Simulation summary

Crystal & Symmetry & Case & Theory & Electronic DOS in a window of about ±0.4 eV centered on the Fermi energy [states/eV per atom] & DOS spin polarization near E$_{F}$ [%] & net spin magnetization integrated over the cell [Bohr magnetons] & Maximum spin magnetic moment on a single atom [Bohr magnetons] \\
\hline
VSe$_{2}$ & P6$_{3}$/mmc & neutral Se vacancy (Vac$_\text{Se}$) (site 2 of 2), 36-atom simulation cell & rVV10 & 0.642 & 6.70 & 8.77 & 0.904 \\